Computed values

compound	space group	method	rms atomic displacement of neodymium per Cartesian direction at 298 K [Å]	rms atomic displacement of molybdenum per Cartesian direction at 298 K [Å]	rms atomic displacement of oxygen per Cartesian direction at 298 K [Å]
Nd2MoO6	I41/acd	DFT (r2SCAN)	0.068	0.085	0.096